Calculated properties

HSE run on mercury gallium sulfide Hg5Ga2S8 (I-4m2) finished: calculated minimum direct band gap = 1.52 eV
r²SCAN run on AlZr2N MAX phase finished: shear modulus = 105 GPa, Young's modulus = 255 GPa
r²SCAN run on calcium titanium nitride CaTi2N3 (Immm) finished: V/N = 10.8 A^3/atom
r2SCAN+rVV10 run on MgHg3Te4 (P-43m) finished: V/N = 34.4 A^3/atom
r²SCAN run on ottemannite ditin trisulfide, temperature: 600, carriers: holes, doping: 19 finished: best-to-worst-axis S²σ ratio at 600 K from AMSET, at the hole concentration that maximises the best-axis S²σ = 12.7, maximum p-type thermoelectric figure of merit at 600 K (assumed κL) = 0.29, hole deformation potential = 3.6 eV, ion-clamped dielectric constant passed to AMSET = 8.6
isotropic Eliashberg theory in r2SCAN run on In4As3S (I-42m) finished: isotropic Eliashberg Tc (r2SCAN, SOC-corrected where applicable) = 0.4 K
r2SCAN, of the electrons alone, at long wavelengths run on rubidium copper tantalum selenide RbCu2TaSe4 (Ama2) finished: refractive index anisotropy (Δn) = 0.222, optical refractive index = 2.334
r²SCAN run on Hf2Mn3Ir (P63/mmc) finished: E_form = -0.47 eV per atom
DD-r2SCANH with spin-orbit coupling run on wolframite-type scandium orthoniobate finished: excess of the smallest direct bandgap over the fundamental bandgap at the DD-r2SCANH level = 0.07 eV
Boltzmann equation in r2SCAN run on strontium gadolinium oxide SrGd2O4 (Pnma) finished: off-diagonal fraction κOD/κL at 300 K (BTE, r2SCAN) = 14.63 %, mean phonon Γ/ω at 300 K (r2SCAN BTE) = 3.48 %
G₀W₀@r2SCAN (with r2SCAN's spin-orbit coupling added) run on magnesium gallium tin nitride MgGa2SnN4 (I-42m) finished: minimum vertical band gap from one-shot GW with spin-orbit coupling = 2.67 eV, smallest vertical gap minus band gap by single-shot GW including spin-orbit effects = 0.00 eV
r2SCAN+U run on magnesium manganese oxide Mg8Mn3O11 (R-3m) finished: lowest optical phonon frequency = 58 cm⁻¹
r²SCAN run on cadmium aluminum oxide CdAl4O7 (C2/c) finished: mass density = 3.78 g/cm3, formation energy ΔEcp relative to the most competing phases = 20 meV atom⁻¹, cohesive energy Ec = 5.89 eV per atom
Boltzmann equation in r2SCAN run on rhodium uranium oxide Rh2UO6 (P4_2/mnm) finished: off-diagonal fraction κOD/κL at 300 K (BTE, r2SCAN) = 1.43 %, max/min LTC anisotropy at 300 K (DFT-r2SCAN + BTE) = 1.12, 300 K lattice thermal conductivity (LTC) in the lowest-κ direction from r2SCAN Boltzmann transport calculations = 21.01 W/(m K), mean phonon Γ/ω at 300 K (r2SCAN BTE) = 0.70 %, BTE-calculated mean phonon thermal conductivity κph at 300 K using the r²SCAN functional = 21.82 W/(m K), direction-averaged κL (r2SCAN, 300 K, 50 nm grains) = 9.2 W/(m K)
HSE run on holmium indium telluride Ho2InTe (Cmcm) (remark: 4f levels left out) finished: calculated band gap Eg = 0.00 eV
r2SCAN+rVV10 run on sodium neptunium selenide Na2NpSe3 (C2/m) finished: E_form = -1.56 eV per atom
r²SCAN run on intermetallic Cr3Pt5 (Cmmm) finished: magnetization M = 0.40 Bohr magnetons per atom
HSE run on copper technetium bromide Cu2TcBr6 (P2_1/c) finished: calculated band gap Eg = 1.56 eV
r²SCAN run on lead tin oxide Pb3SnO8 (Immm), (001) surface plane finished: VBM depth below vacuum = 7.39 eV
r²SCAN run on cerium holmium oxide Ce6HoO12 (R-3), (0001) surface plane finished: specific surface energy = 0.82 J m-2
r2SCAN, with independent particles run on Cu3AsO4 (I-42m) finished: Im(ñ) of the film at 248 nm = 0.61, film refractive index at 248 nm = 1.91
r²SCAN run on intermetallic BaPd2In3 (Cmcm) finished: V/N = 24.2 A^3/atom
r2SCAN+rVV10 run on ZnHgSeS (R3m) finished: lattice contribution to the thermal conductivity along a at 300 K (Boltzmann transport, r2SCAN functional) = 2.01 W/(m K), lattice thermal conductivity along the b axis at 300 K (BTE, r2SCAN) = 2.01 W/(m K), lattice thermal conductivity κL in the c direction at 300 K from the phonon BTE with the r2SCAN functional = 0.87 W/(m K), Λ50 at 300 K (phonon BTE, r2SCAN) = 10.4 nm, isotopically pure average lattice thermal conductivity at 300 K (r2SCAN, BTE) = 1.65 W/(m K), proportion of heat-carrying phonon scattering due to four-phonon interactions in an r2SCAN BTE calculation at 300 K = 36.0 %
r2SCAN+rVV10 run on BiTe2 (C2/m) finished: magnetization M = 0.00 Bohr magnetons per atom